DFT results

r²SCAN shifted to the HSE06 gap predicts that Li4BaN2 [I41/amd] has a computed energy difference ΔE (absorption onset minus band gap) of 0.44 eV, a lowest photon energy with direct absorption coefficient α_dir ≥ 10 μm⁻¹ of 2.62 eV, a direct absorption coefficient at 589 nm of 2.3 per μm and an ideal solar cell efficiency for a 0.5 μm thick absorber with direct absorption only of 16.5 %.
r²SCAN+rVV10 predicts that the cobalt tantalum sulfide Co2TaS3 [P21/m] has a main component V_zz of the EFG tensor at Ta of -18.8 ×10²¹ V/m², an EFG asymmetry parameter η at the Ta site of 0.54, a magnitude of e²qQ/h at the Ta site of 1440 MHz and a highest Ta NQR frequency of 299 MHz.
r²SCAN+U gives NiPdTeO6 [P42nm] an in-plane (ab) electron effective mass of 0.61 m_0 and an electron effective mass along the c axis of 1.9 m_0.
DFT-r2SCAN gives the dysprosium molybdenum boride DyMoB4 [Pbam] a mean Bader basin volume V_Bader of Dy of 13.8 Å3, a mean Bader basin volume V_Bader of Mo of 13.1 Å3 and a mean Bader basin volume V_Bader of B of 9.1 Å3.
DFT-r2SCAN gives the Mg-Ga-Al compound Mg6Ga5Al [Immm] a main component V_zz of the EFG tensor at Al of -0.49 ×10²¹ V/m², an EFG asymmetry parameter η at the Al site of 0.00, a magnitude of e²qQ/h at the Al site of 1.74 MHz and a highest Al NQR frequency of 0.521 MHz.
DFT-r2SCAN predicts that the Mo-Cr-Pd compound MoCrPd6 [P4/mmm] has a (ρλ)_max (worst transport axis) of 50.9 ×10⁻¹⁶ Ω m².
DFT-r2SCAN predicts that the calcium copper rhodium oxide Ca5Cu2Rh2O12 [P1] has a spin polarisation at the Fermi level of 71 %.
r²SCAN+rVV10 gives C5H8N4O3 [P21] a number of 2p electrons per carbon atom in filled states of 2.4, a normalized first moment of the occupied C 2p projected density of states about the VBM of -5.45 eV, a number of 1s electrons per hydrogen atom in filled states of 0.5, a normalized first moment of the occupied H 1s projected density of states about the VBM of -7.23 eV, a number of 2p electrons per oxygen atom in filled states of 4.5 and a normalized first moment of the occupied O 2p projected density of states about the VBM of -4.18 eV.
r²SCAN+rVV10 gives the barium magnesium aluminum telluride Ba2MgAlTe5 [Cmc21] an average partial charge on barium by Bader partitioning of 1.39 e, an average partial charge on magnesium by Bader partitioning of 1.63 e, an average partial charge on aluminum by Bader partitioning of 1.95 e and an average partial charge on tellurium by Bader partitioning of -1.27 e.
DFT-r2SCAN gives La2Mg16In [R3m] a computed VBM–CBM gap of 0.00 eV.
DFT-r2SCAN gives ordered FeGe0.5Si0.5 [P4/mmm] a number of 3d electrons per iron atom in filled states of 7.2, a mean energy of the filled iron 3d states measured from the Fermi level of -2.34 eV, a number of 4s electrons per germanium atom in filled states of 1.3, a mean energy of the filled germanium 4s states measured from the Fermi level of -10.63 eV, a number of 4p electrons per germanium atom in filled states of 2.8 and a mean energy of the filled germanium 4p states measured from the Fermi level of -5.91 eV.
r²SCAN+rVV10 shifted to the HSE06 gap predicts that NH4CH2O2N [Ibam] has a lowest photon energy with direct absorption coefficient α_dir ≥ 1 μm⁻¹ of 7.47 eV, a computed energy difference ΔE (absorption onset minus band gap) of 0.53 eV, a lowest photon energy with direct absorption coefficient α_dir ≥ 10 μm⁻¹ of 7.71 eV, a direct absorption coefficient at 589 nm of 0.00 per μm and an ideal solar cell efficiency for a 0.5 μm thick absorber with direct absorption only of 0.0 %.
r²SCAN+rVV10 predicts that CaLaCuTeS2 [Cmcm] has a Pugh's ductility index (B/G) of 3.08, a longitudinal elastic wave velocity (v_l) of 3.66 km/s, a sound velocity v_T (shear mode) of 1.74 km/s, a Debye velocity of 1.96 km/s, a characteristic Debye temperature Θ of 197 K and a minimum lattice thermal conductivity of 0.45 W/(m·K).
r²SCAN+rVV10 gives CaPdBi [F-43m] an ε_2 at 0.5 eV excluding the intraband (Drude) term of 5.2, an ε_2 at 0.75 eV excluding the intraband (Drude) term of 14, an ε_2 at 1 eV excluding the intraband (Drude) term of 15, an ε_2 at 1.25 eV excluding the intraband (Drude) term of 5.6, an ε_2 at 1.5 eV excluding the intraband (Drude) term of 3.1 and an ε_2 at 2 eV excluding the intraband (Drude) term of 1.4.
r²SCAN+rVV10 gives C6H15NO2 [P-1] a Pugh's ductility index (B/G) of 2.61, a longitudinal elastic wave velocity (v_l) of 3.96 km/s, a sound velocity v_T (shear mode) of 2.00 km/s, a Debye velocity of 2.24 km/s, a characteristic Debye temperature Θ of 333 K and a minimum lattice thermal conductivity of 1.1 W/(m·K).
DFT-r2SCAN predicts that Cs2AmNb2O7 [Cmcm] has a main component V_zz of the EFG tensor at Cs of 7.98 ×10²¹ V/m², an EFG asymmetry parameter η at the Cs site of 0.15, a magnitude of e²qQ/h at the Cs site of 0.662 MHz, a highest Cs NQR frequency of 0.142 MHz, a main component V_zz of the EFG tensor at Nb of -7.94 ×10²¹ V/m² and an EFG asymmetry parameter η at the Nb site of 0.10.